[ωB97M-V//r2SCAN+rVV10 with a CCSD(T) cluster correction] chlorine-covered silicon (001)-2×1 surface with its in-plane lattice parameter changed by +3.0%, reaction SiCl2(g) + Cl* → SiCl3* (insertion in a surface bond) at a surface Si atom, 2.51 nm² simulation cell (remark: not checked against measurements): E_ads of the unreacted molecule (negative = bound) = -0.28 eV, ΔE_rxn from the separated reactants to the product = -1.79 eV